Calculated properties

monoclinic K2OsO2F4 (C2/m) | DFT (PBEsol) (remark: doubtful) | CBM effective mass 4.48 m_e
tetragonal lithium zinc germanate (Li2ZnGeO4) (I-42m) | r2SCAN meta-GGA | CBM effective mass 0.39 m_e
BaCa3Mg4Sb4H4 (I4mm) | r2SCAN meta-GGA | CBM effective mass 0.35 m_e
monoclinic ordered ZnS0.75Te0.25 (Pm) | r2SCAN meta-GGA | CBM effective mass 0.19 m_e
K2SrPbI6 (Fm-3m), on the lattice of K2CaPbI6 | MS-B86bl | CBM effective mass 0.35 m_e
trigonal In6GaAlN8 (P3m1), (0001) in-plane biaxial strain of +2.4% | rSCAN | CBM effective mass 0.07 m_e
orthorhombic AlB4N3P2 (Fmm2) | DFT-LDA | CBM effective mass 0.45 m_e
Cd3WN4 (I-42m) | r2SCAN meta-GGA | CBM effective mass 0.70 m_e
monoclinic Zn4SiGeO8 (C2/m) | r2SCAN meta-GGA | CBM effective mass 0.29 m_e
tetragonal Rb2TaSBr5 (I4mm), in the unit cell of Cs2TaSBr5 | DFT (PBEsol) (remark: doubtful) | CBM effective mass 1.22 m_e
trigonal CdZrN2 (P3m1) | vdW-DF3-opt1 | CBM effective mass 0.25 m_e
wurtzite gallium phosphide (P63mc) | LMBJ | CBM effective mass 0.22 m_e [measured: GaP (F-43m): electron mass 0.25 m_e (n-type, cyclotron mass, B along [100], pulsed-field cyclotron resonance)]
BeSe (P-3m1), on the lattice of BeS | rev-vdW-DF2 | CBM effective mass 0.50 m_e
trigonal Al3Ga3P2As4 (P3m1) | DFT (PBEsol) (remark: doubtful) | CBM effective mass 0.11 m_e
hexagonal LiAgC2 (P-6m2), (0001) in-plane biaxial strain of -1.5% | HSE06 hybrid DFT | CBM effective mass 0.34 m_e
tetragonal HfZr2Pt4Sb4 (I-42m) | DFT (PBEsol) | CBM effective mass 0.27 m_e
cubic Li6PO5I (F-43m) | HSE06 hybrid DFT | CBM effective mass 0.51 m_e
monoclinic Ga2Al2NP3 (Cm), +2% (100) biaxial strain, out-of-plane dimension fixed | TASK | CBM effective mass 0.34 m_e
triclinic C8H9NOS (P-1), pressure: 4.5 GPa | r2SCAN+D3(BJ) (remark: doubtful) | CBM effective mass 2.66 m_e
monoclinic Ba2YBiO2Te3 (Cm), in the unit cell of Ba2ScBiO2Te3 | r2SCAN meta-GGA | CBM effective mass 0.73 m_e
monoclinic C6H9N3S2 (P21), pressure: 1 GPa | PBEsol+D3(BJ) | CBM effective mass 1.93 m_e
trigonal Zr2SnS2Se4 (P3m1) | r2SCAN+rVV10 | CBM effective mass 0.48 m_e
orthorhombic C5H5BrClN (Pca21), pressure: 2 GPa | PBEsol+D3 | CBM effective mass 3.52 m_e
orthorhombic Li2CdSiSe2Te2 (Fmm2) | SG4 (remark: doubtful) | CBM effective mass 0.24 m_e